According to r2SCAN meta-GGA, tetragonal Pb$_{3}$O$_{4}$ has a ρ of 8.67 g cm⁻³, a formation energy ΔE$_{cp}$ relative to the most competing phases of -26 meV per atom and a cohesive energy E$_{c}$ of 4.00 eV per atom. In experiments on Pb3O4 (P42/mbc), the density is 8.92 g/cm³ (minium) and the cohesive energy is 3.3927 eV per atom (tetragonal, 0 K).
At the r2SCAN meta-GGA level, monoclinic Sc$_{15}$HfIrSi$_{15}$O$_{56}$ in C2 shows a ρ of 4.81 g cm⁻³, a formation energy ΔE$_{cp}$ relative to the most competing phases of 93 meV per atom and a cohesive energy E$_{c}$ of 6.73 eV per atom.
According to r2SCAN+rVV10, monoclinic silver copper zirconium telluride (AgCuZrTe$_{3}$) in C2/m has a ρ of 6.73 g cm⁻³, a formation energy ΔE$_{cp}$ relative to the most competing phases of -6 meV per atom and a cohesive energy E$_{c}$ of 4.05 eV per atom.
At the r2SCAN meta-GGA level, monoclinic zirconium copper antimonide (Zr$_{2}$CuSb$_{3}$) in P2$_{1}$/m (nonmagnetic calculation) shows a ρ of 7.50 g cm⁻³, a cohesive energy E$_{c}$ of 4.34 eV per atom and an electronic density of states at the Fermi level N(E$_{F}$) of 0.347 per eV per atom.
At the r2SCAN meta-GGA level, hexagonal Ba-Pt-Al compound BaPtAl in P-6m2 shows a ρ of 7.23 g cm⁻³, a formation energy ΔE$_{cp}$ relative to the most competing phases of 121 meV per atom, a cohesive energy E$_{c}$ of 4.57 eV per atom and an electronic density of states at the Fermi level N(E$_{F}$) of 1.03 per eV per atom.
At the r2SCAN meta-GGA level, monoclinic palladium zinc silicide (Pd$_{9}$Zn$_{9}$Si$_{2}$) in P2$_{1}$/c shows a ρ of 9.15 g cm⁻³, a formation energy ΔE$_{cp}$ relative to the most competing phases of 35 meV per atom, a cohesive energy E$_{c}$ of 3.48 eV per atom and an electronic density of states at the Fermi level N(E$_{F}$) of 0.22 per eV per atom.
At the r2SCAN meta-GGA level, monoclinic strontium magnesium cadmium phosphide (SrMgCdP$_{2}$) in P2$_{1}$/m shows a ρ of 4.05 g cm⁻³, a formation energy ΔE$_{cp}$ relative to the most competing phases of -5 meV per atom and a cohesive energy E$_{c}$ of 3.23 eV per atom.
According to r2SCAN meta-GGA, monoclinic CaGeB$_{2}$O$_{6}$ in C2/c has a ρ of 4.41 g cm⁻³, a formation energy ΔE$_{cp}$ relative to the most competing phases of 102 meV per atom and a cohesive energy E$_{c}$ of 6.04 eV per atom.
At the r2SCAN meta-GGA level, L21 Co$_{2}$MnSn shows a ρ of 9.19 g cm⁻³, a cohesive energy E$_{c}$ of 4.12 eV per atom and an electronic density of states at the Fermi level N(E$_{F}$) of 0.38 per eV per atom.
At the rev-vdW-DF2 level, triclinic bismuth technetium oxide (BiTcO$_{5}$) in P-1 shows a ρ of 5.58 g cm⁻³.
At the r2SCAN meta-GGA level, monoclinic Y-Ag compound Y$_{5}$Ag$_{2}$ in C2/c shows a ρ of 5.44 g cm⁻³, a formation energy ΔE$_{cp}$ relative to the most competing phases of 45 meV per atom, a cohesive energy E$_{c}$ of 3.92 eV per atom and an electronic density of states at the Fermi level N(E$_{F}$) of 0.80 per eV per atom.
At the rev-vdW-DF2 level, tetragonal nickel rhodium arsenide (NiRhAs) in P4/nmm shows a ρ of 9.91 g cm⁻³, a formation energy ΔE$_{cp}$ relative to the most competing phases of -46 meV per atom and an electronic density of states at the Fermi level N(E$_{F}$) of 0.15 per eV per atom. In experiments on it, the density is 10.19 g/cm³ (zaccariniite, Cu2Sb type, calculated from X-ray cell).